{"formula": "diamond cubic Si", "sg": "Fd-3m", "case": "interstitial Os, charge -1, spin 1/2, about D2d symmetry, nucleus: Os with 10 Si at 2.46 to 2.71 Å, part of the defect and with the most spin", "xc": "r²SCAN on HSE06 geometries", "site spin magnetisation (Voronoi-cell integration) [electrons]": 0.405}
{"formula": "4H-SiC", "case": "Ta_{i}, 4H polytype, charge 0, spin 1/2, about C3v symmetry, nucleus: C with 4 Si at 1.86 to 1.88 Å, 3.72 Å from the atom with the most spin, mean of 3 alike", "xc": "r²SCAN on HSE06 geometries", "site spin magnetisation (Voronoi-cell integration) [electrons]": 0.006}